Simulation summary

At the rev-vdW-DF2 level, a 2D slab of ordered GeTe0.5Se0.5 (Pmc2_1) (2 layers thick) (remark: doubtful: the cells may differ in a second way, such as a distortion that only some of them made, so their differences needn't come from the stated change) shows a mean nearest-neighbor separation of 2.657 Å, a separation of the outermost nuclei along the surface normal of 8.848 Å and an average interlayer spacing of 5.970 Å.